{"formula": "BiTiSe2", "sg": "No. 187", "case": "(11-20) surface plane, 3.5-Å-thick slab", "xc": "PBEsol+DMFT", "largest paramagnetic-state d-shell local moment at long times [μ_B]": 0.638, "largest instantaneous d-shell moment m_inst [μ_B]": 1.623, "quasiparticle mass renormalization": 1.459}
{"formula": "BiZnMg", "sg": "No. 12", "case": "2D sheet, 1 monolayer", "xc": "HSE06+D3(BJ)", "remark": "doubtful", "work function [eV]": 4.16}
{"formula": "KSb2Se4", "sg": "No. 2", "case": "neutral Se-on-Sb antisite defect (SeSb) (5-fold site), supercell of 28 atoms", "xc": "TASK", "total spin magnetic moment of the cell [μ_B]": 1, "largest single-site spin moment (m_max) [μ_B]": 0.319}
{"formula": "Al2In3Ti3", "sg": "No. 189", "xc": "r2SCAN+rVV10", "mean atomic volume [Å³/atom]": 18.3}
{"formula": "In2Na2SiS6", "sg": "No. 9", "case": "substitutional Se impurity at the S site (SeS) (site 1 of 6), substituted fraction x = 1/24", "xc": "r2SCAN", "energy of substitution [eV]": 0.19}
{"formula": "ScTe", "sg": "No. 194", "xc": "LDA", "DOS near EF (about ±0.4 eV) [states/eV per atom]": 0.574}
{"formula": "K2CsBr3", "sg": "No. 164", "case": "neutral Cs vacancy (VCs), supercell of 24 atoms", "xc": "PBEsol", "total spin magnetic moment of the cell [μ_B]": 0.934, "largest single-site spin moment (m_max) [μ_B]": 0.102}
{"formula": "cubic double perovskite NbAlSr2O6", "case": "substitutional Ge impurity at the Al site (GeAl), substituted fraction x = 1/4", "xc": "optB88-vdW", "energy of substitution [eV]": 5.70}
{"formula": "Zn4Au4ScYSr2", "sg": "No. 12", "xc": "r2SCAN", "DOS near EF (about ±0.4 eV) [states/eV per atom]": 0.645, "Voigt–Reuss–Hill shear modulus [GPa]": 19.74, "VRH Young's modulus [GPa]": 53.90, "highest phonon frequency at q = 0 for the cell used in the calculation [cm-1]": 200.6, "mixing enthalpy with respect to P-3m1 SrYAu2Zn2 and P-3m1 SrScAu2Zn2 [meV/atom]": 6.915, "ν (Hill average)": 0.366}
{"formula": "MoW5Ta", "sg": "No. 42", "xc": "r2SCAN", "DOS near EF (about ±0.4 eV) [states/eV per atom]": 0.415}
{"formula": "Zr5S2", "sg": "No. 2", "case": "neutral Zr-on-S antisite defect (ZrS), S-rich limit, 28-atom supercell", "xc": "HSE06", "remark": "doubtful: it includes the strain energy of another functional's geometry", "defect formation energy [eV]": 7.28}
{"formula": "AlPdMg4", "sg": "No. 97", "xc": "EAM (force field)", "Voigt–Reuss–Hill shear modulus [GPa]": 8.89, "VRH Young's modulus [GPa]": 25.41, "elastic constant C11 [GPa]": 62.48, "elastic constant C12 [GPa]": 62.16, "elastic constant C13 [GPa]": 47.72, "elastic constant C33 [GPa]": 96.49}